Calculated properties

Compound  Symmetry  Case  Theory  Remark  Result
Ta7Ge  Fmmm  -  DFT (r2SCAN)  -  cell length a 6.577 Å; cell length b 6.581 Å; cell parameter along the c axis 13.15 Å; D_calc 15.63 g/cm3; ⟨dNN⟩ 2.826 Å; average bond length from Ge to its 8 closest atoms 2.856 Å
ZnCoY2  Fm-3m  neutral cobalt antisite on the zinc site, supercell size: 32 atoms  EV93  -  D(E) averaged from about 0.4 eV below to about 0.4 eV above EF 0.678 states/eV per atom; spin polarization P close to the Fermi level 1.59 %; net μ_spin per cell 4.463 μB; max. atomic spin moment ms 1.239 μB
ordered Mg0.4Zn0.6O  Cm  zinc-site manganese (site 1 of 2), 1 out of 9  DFT (PBEsol)  doubtful: it relaxed to a cell whose proportions differ from the given one's by over 8%  ΔE_sub 0.48 eV
SnAgSb  F-43m  (110) facet, 4.8 Å thick film  DFT (LDA)  -  calculated electronic band gap 0.00 eV
PbLi2GeS3Se  Cm  (010) facet, 9.2 Å thick film  HSE03  -  calculated electronic band gap 2.67 eV
BaAlSiF  P4/nmm  neutral Si vacancy, 32-atom cell  r²SCAN+rVV10  doubtful: the moment doesn't fit the electron count, so bands are partly filled on this k-mesh  net μ_spin per cell 0.889 μB; max. atomic spin moment ms 0.055 μB
gallium arsenate  C222_1  (110) facet, 5.0 Å thick film  DFT (r2SCAN)  -  surface energy γ 0.53 J m-2
Rh5Pt2  I4/mmm  -  DFT (r2SCAN)  -  D(E) averaged from about 0.2 eV below to about 0.2 eV above EF 1.413 states/eV per atom
CuSrO6I  P312  (11-20) facet, 7.7 Å thick film  DFT (r2SCAN)  -  workfunction 6.07 eV
YCu4Ga8  C2/m  -  DFT (LDA)  -  D(E) averaged from about 0.4 eV below to about 0.4 eV above EF 0.291 states/eV per atom
Al2MgSrSi2  P-3m1  -  DFT (r2SCAN)  -  average volume per atom 20.6 Å^3/atom
MgCu2-type Ni2Np  -  nickel-site iron, 6.25% Fe doping  DFT (PBEsol)  doubtful  D(E) averaged from about 0.4 eV below to about 0.4 eV above EF 1.980 states/eV per atom; spin polarization P close to the Fermi level 58.21 %; net μ_spin per cell 27.63 μB; max. atomic spin moment ms 3.050 μB